DFT results

optB88-vdW//rev-vdW-DF2 run on reaction MoCp(NO)* → Mo(NO)* + (Cp)* on Mo(321) (remark: this method puts whole depositions too far uphill; a ligand is bound by another atom than usual) finished: reaction energy (each species adsorbed separately) = -0.43 eV
optB88-vdW//r2SCAN+rVV10 run on bare Ru(0001), reaction Mo(PhEt)2 → C16H19Mo* + H* (by C-H scission; Mo(PhEt)2 = bis(ethylbenzene)molybdenum), 1.01 nm² cell (remark: not checked against measurements; a structure isn't fully relaxed) finished: reaction energy (from the separated reactants to the adsorbed products, with the surface annealed) = -3.25 eV